| compound | system | method | remark | result |
|---|---|---|---|---|
| cubic diamond (C) | Cu_C center, charge +1, spin 1, about C3v symmetry, nucleus: C with 4 C at 1.53 to 1.55 Å, 3.86 Å from the atom with the most spin, mean of 3 alike | hybrid DFT (HSE06) | - | ¹³C Fermi contact term a 10.3 MHz; dipolar ¹³C hyperfine coupling constant T (A∥ = a_iso + 2T) 2.03 MHz; spin density integrated over the atom's Voronoi cell 0.028 electrons; spin-up minus spin-down s occupation in the atom's PAW sphere 0.003 electrons; N_p↑ − N_p↓ in the atom's PAW sphere 0.019 electrons |
| adsorbate-free Mo (110) facet | surface Mo atom (bonded to 10 Mo, and to C and O of the adsorbate; 0.1 Å above the adsorbate-free surface's top heavy atom; one of 3 alike) beside the adsorbed product of the step Co(C5H5)(CO)* → Co(C5H5)* + CO* (earlier: CoCp(CO)2 dissociates at its bond to CO), surface coverage 0.89 nm⁻² | r2SCAN+rVV10 | the product may have lower forms | min. Mo-Mo bond distance 2.64 Å; length of the longest molybdenum–molybdenum bond 3.24 Å; surface–adsorbate Mo–C bond length 2.33 Å; surface–adsorbate Mo–O bond length 2.38 Å |
| the aqueous cleavage of the Ta-O bond of TaO(OH)2-OTaO(OH)2 (a cluster model of Ta2O5) by acetic acid | 3 further explicit waters, etchant at 1 mol/L, a path on which the metal first binds the new group | ωB97M-V/C-PCM//B3LYP-D4 | this method missed its lab check; includes the metal's uptake of water; the metal may hold too few waters; forms with a further bridge, which can be much lower, were left out | Gibbs energy change ΔG for forming the prereaction complex from the separated reactants at 25 °C -94.7 kJ mol⁻¹; Gibbs free energy of the first transition state (Ta-O bond formation) relative to the separated reactants at 25 °C -101.0 kJ mol⁻¹; ΔG of the first intermediate (bond unbroken, new non-aqua ligand on the metal) vs. separated reactants at 25 °C -152.9 kJ mol⁻¹; Gibbs free energy of the second transition state (H transfer) relative to the separated reactants at 25 °C -137.4 kJ mol⁻¹; ΔG(IM2) relative to isolated reactants (bond unbroken, new metal-bound group other than H₂O, T = 25 °C) -139.0 kJ mol⁻¹; Gibbs free energy of TS3 (Ta-O bond cleavage) relative to the separated reactants at 25 °C -62.9 kJ mol⁻¹ |
| gaseous TiF2⁻ | doublet, anion of: titanium difluoride | B2GP-PLYP-D3(BJ)//ωB97X-D3(BJ) | - | E_elec(S = 3/2) − E_elec(S = 1/2) 0.36 eV |